According to PET-OMat-S (machine-learned potential), Ga2AlNAs2 (I-4m2) (at 10 GPa) (remark: without LO-TO splitting) has a highest optical phonon frequency at Γ of 493 cm-1. At the DFT-PBEsol level, Pd₂AgAs (palladium silver arsenide) (Fm-3m) (remark: without LO-TO splitting) shows a highest optical phonon frequency at Γ of 179 cm-1. According to DFT-PBEsol, SrInCuS3 (Cmcm) (remark: without LO-TO splitting) has a highest optical phonon frequency at Γ of 281 cm-1. According to DFT-HSE06, In₄LaCd intermetallic (P4/mmm) (remark: without LO-TO splitting) has a highest optical phonon frequency at Γ of 126 cm-1. According to PET-OMAD-S (machine-learned potential), Ga₂AlP₂As (Cm) (remark: without LO-TO splitting) has a highest optical phonon frequency at Γ of 424 cm-1. At the DFT-PBEsol level, BaSrCoNiO₆ (F-43m) (remark: without LO-TO splitting) shows a highest optical phonon frequency at Γ of 562 cm-1. At the DFT-PBEsol level, InPO₄ (Cmmm) (remark: without LO-TO splitting) shows a highest optical phonon frequency at Γ of 849 cm-1. According to DFT-PBEsol, Cs₂P₂SO₅ (Imm2) (-2% biaxial strain parallel to (001)) (remark: without LO-TO splitting) has a highest optical phonon frequency at Γ of 1227 cm-1.